First-principles data

Compound, Symmetry, System, Method, Result
Li2Mg12ScInS16, P4/mmm, -, r²SCAN, net magnetization 0.0 μB per atom
LaAl₂N₃ (lanthanum aluminum nitride), "Cmc2₁, orthorhombic", "neutral N vacancy, N-rich", GGA-PBEsol, E_f 3.8 eV
MgSiAs₂, "Pna2₁, orthorhombic", "(0 1 0) surface plane, slab: large", the study of adsorption in HSE06+D4 (starting from r2SCAN's structures), "H* adsorption energy ΔE_ads (hybrid DFT, HSE06+D4) 0.34 eV"
rock-salt BaO, "Fm3̄m, cubic", "(1 0 0) surface plane, slab: large", RPBE, RPBE ΔE_ads(*H) 0.48 eV; RPBE Ead(CO) -0.73 eV; RPBE-calculated ΔE_ads(H) − ΔE_ads(CO) 1.22 eV
GdY₂Sc₃O₆(O₂)₃, "Cm, monoclinic", -, PBE0, E_f -3.0 eV atom⁻¹
Al₂Si₈C₇N₃, "P4̄m2, tetragonal", -, r²SCAN, mean atomic volume 10 Å3/atom
Bi₆Al₅IrTe₆O₃₆, "P321, trigonal", -, evGW0, computed Eg 3.5 eV
Ba₂SiSe₄, "Pnma, orthorhombic", -, r2SCAN+rVV10, net magnetization 0.0 μB per atom
PdAl₂F₈ (palladium aluminum fluoride), "C2/m, monoclinic", -, r²SCAN, computed Eg 1.9 eV
Na₆Bi₂O (sodium bismuth oxide), "R3̄, rhombohedral", -, r2SCAN+rVV10, mean atomic volume 24 Å3/atom
Sc₈B₈N₃Cl, "P3m1, trigonal", -, r²SCAN, G 158 GPa; modulus of elasticity in tension 364 GPa
TiRu₂OsAl₂ intermetallic, "P3̄m1, trigonal", -, RPBE, RPBE ΔE_ads(*H) -0.85 eV